Simulation summary

compound  space group  method  remark  result
C2H14Mn2N2O10P2  P1, #1  r²SCAN+U+rVV10 and HSE06  signs depend on the cell's orientation  piezoelectric stress coefficient (e11) -0.03 C/m²; piezoelectric stress coefficient (e12) -0.35 C/m²; piezoelectric stress coefficient (e13) -0.18 C/m²; piezoelectric stress coefficient (e14) 0.05 C/m²; piezoelectric stress coefficient (e15) -0.05 C/m²; piezoelectric stress coefficient (e16) -0.19 C/m²
zinc-blende GeSi  F-43m  r²SCAN  signs depend on the cell's orientation  piezoelectric stress coefficient (e14) 0.04 C/m²